DFT (r2SCAN) run on Ag1 Ba1 Ge1 (No. 155) finished: magnetization M = 0.00 Bohr magnetons per atom
DFT (r2SCAN) run on Be3 Cu1 Ru2 (No. 164), no spin finished: shear modulus = 92 GPa, Young's modulus (Y) = 242 GPa
HSEsol run on Al2 Te6 Zn3 (No. 25) finished: mean atomic volume = 29.5 Å³/atom
DFT (r2SCAN) run on LiCrVF6 (P-31c) finished: formation energy from the elements = -3.12 eV/atom
DFT (PBE) run on Ir1 O4 Rb3 (No. 139) finished: computed smallest direct band-gap energy Eg,dir = 0.24 eV
hybrid DFT (HSE06) run on AgIn2S3I (Cm) finished: computed smallest direct band-gap energy Eg,dir = 1.74 eV
hybrid DFT (HSE06) run on H6 K1 Li1 Mg2 (No. 162) finished: magnetization M = 0.00 Bohr magnetons per atom
DFT (r2SCAN) run on BaZnPH (P4/nmm) finished: ρ_calc = 4.82 g/cc, E_hull (compound itself excluded from the hull) = 60 meV/atom, energy of cohesion = 3.09 eV/atom
r2SCAN+U run on Cr2 Mg5 O7 (No. 156) finished: formation energy from the elements = -2.63 eV/atom
hybrid DFT (HSE06) run on Ba2 F6 Mg1 (No. 139) finished: mean atomic volume = 15.1 Å³/atom
r2SCAN+rVV10 run on CaSO4·2H2O (C2/c) finished: magnetization M = 0.00 Bohr magnetons per atom
PBE force theorem run on Rb2NiMnCl6 (P4/mmm), transition: Néel finished: Curie–Weiss temperature from the magnetic force theorem = -526 K, energy width of the spin-wave dispersion within the force-theorem approach = 308 meV, speed of spin waves within the force-theorem approach = 43.8 km s⁻¹
r2SCAN+U run on Fe3 O8 Si2 (No. 12) finished: mean atomic volume = 10.1 Å³/atom
r2SCAN+rVV10 run on Ge1 Pb1 Po2 (No. 160) finished: shear modulus = 15 GPa, Young's modulus (Y) = 38 GPa
DFT (PBE) run on Ag1 Se1 Tl1 (No. 129), no spin finished: formation energy from the elements = -0.25 eV/atom; vs experiment: Ag1 Se1 Tl1 (phase not stated): formation enthalpy = -74.3 kJ/mol (298 K, EMF)
r2SCAN+rVV10 run on Be2 Cs2 O3 (No. 166) finished: computed smallest direct band-gap energy Eg,dir = 2.58 eV
r2SCAN+U run on Sr2FeCrO6 (I4mm) finished: mean atomic volume = 11.6 Å³/atom
hybrid DFT (HSE06) run on K2 Pd1 Se2 (No. 71) finished: computed bandgap = 1.66 eV
DFT (r2SCAN) run on Cu1 Fe2 Ge1 (No. 216) finished: formation energy from the elements = 0.07 eV/atom
r2SCAN+U+rVV10 run on Co1 I4 Sr1 (No. 88) finished: ρ_calc = 4.83 g/cc, E_hull (compound itself excluded from the hull) = 35 meV/atom
r2SCAN+U run on iron(II) sulfite (No. 62) finished: ρ_calc = 3.99 g/cc
DFT (r2SCAN) run on Bi3 Y1 (No. 194) finished: formation energy from the elements = -0.36 eV/atom
DFT (r2SCAN) run on Hf3 Os2 Pt7 (No. 123) finished: bulk modulus = 262 GPa
DFT (r2SCAN) run on Cl3 In1 Sn1 (No. 186) finished: ρ_calc = 2.29 g/cc, E_hull (compound itself excluded from the hull) = 97 meV/atom, energy of cohesion = 2.93 eV/atom